Calculated properties

[DFT-PBEsol] HgCs2GeSe4 (space group I-42m), [110] axis strained uniaxially by -1.2%: εs = 10.0
[DFT-PBEsol] Bi3YO4Se2 (space group Amm2), under biaxial strain of +0.5% in the (001) plane: average volume per atom = 18.0 Å3/atom
[DFT-HSE06] SnZr3 (space group P6_3/mmc): mean density of states in a window of roughly ±0.2 eV centred on EF = 0.705 states/eV per atom
[PET-OMAD-S+D3(BJ) (machine-learned potential)] WMoSeS3 (space group Cm): average volume per atom = 17.0 Å3/atom
[r2SCAN+SOC] BaAuIn3 (space group I4mm): average volume per atom = 27.7 Å3/atom
[r2SCAN+rVV10] η-Mn3N2, under biaxial strain of +3% in the (001) plane: total magnetic moment per atom = 0.00 μ_B/atom
[revTPSS] RuNbK2O6 (space group P4/mmm) (remark: doubtful: it includes the strain energy of another functional's geometry): formation energy = -1.82 eV atom⁻¹
[DFT-r2SCAN] MoWNbTa (space group I4/mmm), under biaxial strain of -1% in the (001) plane: unit-cell parameter a = 4.509 Å, lattice parameter c = 13.01 Å, D_calc = 13.90 g cm⁻³, average nearest-neighbor distance = 2.775 Å, shortest bond length from W to its first coordination sphere = 2.780 Å, d_max from W to its first coordination shell = 2.790 Å [experiment: unstrained MoWNbTa (bcc, Im-3m): density = 13.75 g/cm³ (as-cast, near-equiatomic)]
[HSE06+D3] HfPtSSe3 (space group P3m1), +4.5% biaxial strain in the (0001) plane: average volume per atom = 24.0 Å3/atom
[PET-MAD-S 1.6 (machine-learned potential)] CdMg3S3Se (space group Cm): lowest q = 0 optical phonon frequency ν_opt (minus sign if imaginary) = 62.84 1/cm
[PBEsol+D3] MgAs2 (space group I4_122): formation energy = -0.32 eV atom⁻¹
[DFT-r2SCAN] SnSi4C5 (space group R3m): average volume per atom = 11.4 Å3/atom
[DFT-r2SCAN] Ba3GeS4O (space group R3m): largest normal-mode wavenumber at the simulation cell's Brillouin-zone center = 679.4 1/cm, Ba3GeO5–Ba3GeS5 mixing energy (P-43m endmembers as reference) = -11.72 meV atom⁻¹
[DFT-HSE06] V3TaGe2C2 (space group P3m1): average volume per atom = 12.2 Å3/atom
[RPA@r2SCAN] TiHfNS (space group P-3m1): formation energy = -1.65 eV atom⁻¹
[r2SCAN+SOC] PdTi5 (space group Cmmm): average volume per atom = 16.5 Å3/atom
[DFT (LDA)] ordered Mg0.5Zn0.5O (space group P-3m1), [0001] axis strained uniaxially by +0.5%: strain energy Es = 0.217 meV atom⁻¹, uniaxial tensile stress (negative in compression) = 1.503 GPa
[DFT-PBEsol] Au2KRbC4 (space group P-4m2): average electron effective mass = 0.29 m_0
[DFT-PBEsol] Ti2Hf2CN3 (space group Cmmm): mean density of states in a window of roughly ±0.2 eV centred on EF = 0.334 states/eV per atom, VRH shear modulus G = 187.9 GPa, Hill Young's modulus EH = 458.6 GPa, ν_VRH = 0.220, vL (polycrystal) = 7.294 km s⁻¹, S-wave velocity of the polycrystalline material = 4.368 km s⁻¹
[DFT-r2SCAN] HgAg2GeS2Te2 (space group C2), [010] axis strained uniaxially by -3%: d_max from Te to its first coordination shell = 2.835 Å, mean transverse strain ε_trans = 1.242 %
[r2SCAN+rVV10] PdNi2Co (space group R-3m) (remark: doubtful: it includes the strain energy of another functional's geometry): formation energy = 0.06 eV atom⁻¹
[DD-RSH-CAM] Na2SrOsO6 (space group Fm-3m): theoretical Eg (direct) = 2.606 eV
[DFT-PBEsol] Sc3LiIn3Si2 (space group P-62m): formation energy = -0.48 eV atom⁻¹
[DFT-r2SCAN] La4N2Te3 (space group C2/c) (remark: without LO-TO splitting): maximum zone-center phonon frequency (no LO-TO splitting) = 495 1/cm
[DFT-r2SCAN] Sn2LiI5 (space group C2), [100] axis strained uniaxially by -1%: lowest q = 0 optical phonon frequency ν_opt (minus sign if imaginary) = 27.42 1/cm, mean electronic dielectric constant ε∞ = 6.879, orientationally averaged refractive index in the long-wavelength limit = 2.623
[PET-OMAD-S (machine-learned potential)] Cu2SiSeS3 (space group P1) (remark: without LO-TO splitting): maximum zone-center phonon frequency (no LO-TO splitting) = 483 1/cm
[PET-OMat-S (machine-learned potential)] Ga5PAs3Sb (space group R3m), [11-20] axis strained uniaxially by +0.75%: strain energy Es = 0.376 meV atom⁻¹, uniaxial tensile stress (negative in compression) = 0.668 GPa
[MACE-MPA-0 (machine-learned potential)] Ga2Al2BN5 (space group Imm2) (remark: without LO-TO splitting): maximum zone-center phonon frequency (no LO-TO splitting) = 945 1/cm
[DFT-PBEsol] ZnHg2Cd2S5 (space group I-4m2), under biaxial strain of -1.5% in the (001) plane: theoretical Eg (direct) = 0.417 eV
[rVV10] SnZr2S3Se3 (space group P3m1): formation energy = -1.11 eV atom⁻¹
[DFT (LDA)] GaTi2O (space group R3m): formation energy = -1.74 eV atom⁻¹
[optPBE-vdW] Zr3Te2 (space group I4/mmm): lowest q = 0 optical phonon frequency ν_opt (minus sign if imaginary) = 57.47 1/cm